Computed values

Within r²SCAN+SOC, double perovskite La2MgZrO6 is found to have a band gap E_g including spin-orbit coupling (r2SCAN) of 4.80 eV. Au7ZnAl2 (#139) was studied in r²SCAN, where its intraband plasma frequency equals 7.29 eV, its Fermi velocity v_F (rms) equals 11.2 ×10⁵ m/s, its electrical resistivity times electron MFP equals 10.6 ×10⁻¹⁶ Ω m², its minimum unscreened plasma frequency equals 6.71 eV, its ħω_p (max) equals 7.57 eV and its product of bulk resistivity and mean free path (ρ_0λ) along the optimal axis equals 9.95 ×10⁻¹⁶ Ω m².